First-principles data

- bare Ir(111), surface Ir atom (bonded to 9 Ir, and to C of the adsorbate; 0.2 Å above the adsorbate-free surface's top heavy atom; one of 2 alike) beside reacted GaEt3 (split into C2H5Ga (on Ir) and 2 × C2H5 (on Ir)), coverage 0.98 per nm²: PBEsol ΔSCF on r²SCAN+rVV10 geometries (remark: its lab check passed, but had no case like this; other products may be lower) Ir 4f7/2 binding energy (referenced to the Fermi level, calibrated to one measured line) 60.47 eV, Ir 4f7/2 binding energy shift relative to the substrate peak -0.34 eV